Crystal; Case; Theory; Remark; Result
gaseous FeI(CO)3⁺; quintet, cation of: tricarbonyliodoiron; ωB97X-D3(BJ); a ground state's spin is unsure; "zero-point energy 0.618 eV; lowest harmonic wavenumber 35 cm-1; highest harmonic wavenumber 2335 cm-1"
gaseous Os(OH)⁻; quintet, anion of: hydroxoosmium; ωB97X-D3(BJ); -; zero-point energy 0.306 eV
gaseous GaClBr2; name: dibromochlorogallium; ωB97X-D3(BJ); -; zero-point energy 0.088 eV
gaseous SnF2Cl; name: chlorodifluorotin; ωB97X-D3(BJ); -; zero-point energy 0.129 eV
gaseous As(NH2); name: amidoarsenic; ωB97X-D3(BJ); a ground state's spin is unsure; zero-point energy 0.669 eV
gaseous OsBr⁺; quintet, cation of: osmium monobromide; ωB97X-D3(BJ); -; "zero-point energy 0.020 eV; harmonic wavenumber 327 cm-1"
gaseous Zr(OEt)3⁻; singlet, anion of: triethoxozirconium; ωB97X-D3(BJ); -; zero-point energy 5.680 eV
gaseous SbH2(NMe2)⁺; doublet, cation of: (dimethylamido)dihydridoantimony; ωB97X-D3(BJ); -; zero-point energy 2.589 eV
gaseous In(EtCp)Me2⁺; doublet, rearranged, cation of: (ethylcyclopentadienyl)dimethylindium; ωB97X-D3(BJ); -; zero-point energy 5.746 eV
gaseous InMe(OH)⁺; singlet, cation of: hydroxo(methyl)indium; ωB97X-D3(BJ); -; "zero-point energy 1.339 eV; lowest harmonic wavenumber 105 cm-1; highest harmonic wavenumber 3862 cm-1"
gaseous Pt(CO)2(OH2); name: aquadicarbonylplatinum; ωB97X-D3(BJ); -; "zero-point energy 1.073 eV; lowest harmonic wavenumber 34 cm-1; highest harmonic wavenumber 3941 cm-1"
gaseous W(O)Me⁺; triplet, cation of: methyloxotungsten; ωB97X-D3(BJ); -; "zero-point energy 1.028 eV; highest harmonic wavenumber 3157 cm-1"
gaseous GaMe3(NH3); name: amminetrimethylgallium; ωB97X-D3(BJ); -; zero-point energy 3.951 eV
gaseous MoCp(NH2)2; name: diamido(cyclopentadienyl)molybdenum; ωB97X-D3(BJ); a ground state's spin is unsure; zero-point energy 3.708 eV
gaseous BS⁺; triplet, cation of: boron monosulfide; ωB97X-D3(BJ); -; "zero-point energy 0.062 eV; harmonic wavenumber 998 cm-1"
gaseous Si(OMe)2(OiPr)⁺; singlet, cation of: isopropoxodimethoxosilicon; ωB97X-D3(BJ); -; zero-point energy 5.095 eV
gaseous CoF(NH2); name: amidofluorocobalt; ωB97X-D3(BJ); -; "zero-point energy 0.716 eV; lowest harmonic wavenumber 136 cm-1; highest harmonic wavenumber 3668 cm-1"
gaseous SiMe2(OtBu); name: (tert-butoxo)dimethylsilicon; ωB97X-D3(BJ); -; zero-point energy 5.470 eV
gaseous GaH(OMe)2⁻; doublet, anion of: hydridodimethoxogallium; ωB97X-D3(BJ); -; zero-point energy 2.394 eV
gaseous GeBr3I⁻; doublet, anion of: tribromoiodogermane; ωB97X-D3(BJ); -; "zero-point energy 0.074 eV; lowest harmonic wavenumber 24 cm-1; highest harmonic wavenumber 273 cm-1"
gaseous RuCpCl(CO)2; name: dicarbonylchloro(cyclopentadienyl)ruthenium; ωB97X-D3(BJ); -; zero-point energy 2.846 eV
gaseous PBr; name: phosphorus monobromide; ωB97X-D3(BJ); -; "zero-point energy 0.028 eV; harmonic wavenumber 456 cm-1"
gaseous Cu(acac)(PF3)⁻; doublet, anion of: (acetylacetonato)(trifluorophosphine)copper; ωB97X-D3(BJ); -; zero-point energy 3.273 eV
gaseous TaO(OH)⁺; doublet, cation of: hydroxooxotantalum; ωB97X-D3(BJ); -; zero-point energy 0.446 eV
gaseous SiCpF2; name: (cyclopentadienyl)difluorosilicon; ωB97X-D3(BJ); -; zero-point energy 2.449 eV
gaseous [CuH]2; name: copper monohydride dimer; ωB97X-D3(BJ); -; zero-point energy 0.351 eV
gaseous ZrCpBr2⁻; triplet, anion of: dibromo(cyclopentadienyl)zirconium; ωB97X-D3(BJ); a ground state's spin is unsure; zero-point energy 2.305 eV
gaseous RuEt(CO)2⁺; singlet, cation of: dicarbonyl(ethyl)ruthenium; ωB97X-D3(BJ); -; zero-point energy 2.255 eV
gaseous AsOCl⁻; doublet, anion of: chlorooxoarsenic; ωB97X-D3(BJ); -; zero-point energy 0.088 eV
gaseous AlHFCl; name: chlorofluorohydridoaluminium; ωB97X-D3(BJ); -; zero-point energy 0.298 eV
gaseous i-C3F7I; name: heptafluoro-2-iodopropane; ωB97X-D3(BJ); -; zero-point energy 1.071 eV
gaseous TaCl(OMe); name: chloro(methoxo)tantalum; ωB97X-D3(BJ); a ground state's spin is unsure; "zero-point energy 1.171 eV; lowest harmonic wavenumber 30 cm-1; highest harmonic wavenumber 3142 cm-1"